Calculated properties

r2SCAN ΔSCF on r2SCAN+rVV10 geometries run on pristine molybdenum (110) substrate, surface Mo atom (bonded to 10 Mo, and to C and Ga of the adsorbate; 0.1 Å above the adsorbate-free surface's top heavy atom; one of 2 alike) beside the adsorbed product of the step GaMe3 → GaMe2* + Me*, coverage 0.89 per nm² (remark: its lab check passed, but had no case like this; the product may have lower forms) finished: Mo 3d5/2 BE (vs. EF, one-point calibration to experiment) = 227.79 eV, EB(Mo 3d5/2) − EB(substrate Mo 3d5/2) = -0.11 eV, Mo 3d5/2 XPS shift due to initial-state effects, measured from the substrate's own peak = -0.01 eV, core-hole screening contribution to the Mo 3d5/2 BE shift relative to the substrate signal = -0.10 eV